First-principles data

Crystal & System & Method & Remark & Result \\
\hline
diamond-structure Si (Fd-3m) in which N replaces 1.85% of the atoms (N_N = 9.2×10²⁰ cm⁻³) & periodic array of neutral dopants, at the undoped r2SCAN lattice, site symmetry 3m, no spin-orbit coupling & r2SCAN & not checked against measurements; another form is close in energy, and other methods may prefer it & calculated minority-spin in-gap impurity band centroid above the valence band edge 0.73 eV; calculated bottom of the dopant-induced minority-spin band in the bandgap, referenced to the top of the valence band 0.11 eV; calculated top of the minority-spin in-gap impurity band relative to the VBM 1.02 eV; minority-spin in-gap impurity band filling 2 %; projection of the spin-down (minority) in-gap impurity band onto the N atom 14 %; in-gap IB weight on the NN atoms of N (minority spin, ↓) 36 % \\
InP (F-43m) with C on 6.25% of the In sites (1.2×10²¹ cm⁻³) & periodic array of neutral dopants, at the undoped r2SCAN+rVV10 lattice, site symmetry 3m, no spin-orbit coupling & LAK on r2SCAN geometries & not checked against measurements; another form is close in energy, and other methods may prefer it; the valence band edge is ill-defined & calculated minority-spin in-gap impurity band centroid above the valence band edge 1.42 eV; calculated bottom of the dopant-induced minority-spin band in the bandgap, referenced to the top of the valence band 1.08 eV; calculated top of the minority-spin in-gap impurity band relative to the VBM 1.49 eV; minority-spin in-gap impurity band filling 0.0 %; projection of the spin-down (minority) in-gap impurity band onto the C atom 26 %; in-gap IB weight on the NN atoms of C (minority spin, ↓) 16 % \\